Computed values

compound; system; functional; remark; energy of reaction with all species adsorbed separately [eV]
elementary step HCHO* → CH₂* + O* on the Rh(111) surface precovered by 2.5 Me-amd nm⁻²; 1.57 nm² cell, Me-amd: N,N'-dimethylacetamidinate; rev-vdW-DF2; not checked against measurements; -0.22
the reaction N2H4* → 2 NH2* on Ir(111) precovered with 7.8 CO per nm²; 1.03 nm² cell; RPBE//rev-vdW-DF2; "not checked against measurements; the layer rearranges into a higher form than its reference, and a lower one may exist"; -0.71
Cl atom transfer from adsorbed AlH(CH₃)₂Cl to the Al-terminated NiAl(100) surface, leaving AlH(CH₃)₂*; -; optB88-vdW//rev-vdW-DF2; "this method puts whole depositions too far uphill; a bond is so stretched that an adsorbate may be little more than its pieces"; -0.12